First-principles data

YVO2(SeO3)2 (Aem2) | r²SCAN | b-axis electron effective mass: 0.96 mₑ